Computed values

| crystal | space group | case | method | change of net moment [μB] |
|---|---|---|---|---|
| Zn$_2$V$_3$O$_8$ | C2/m, no. 12 | Va$_{\mathrm{V}}$[0], site 2a at 0 0 0, V-rich | r2SCAN+U | 1 |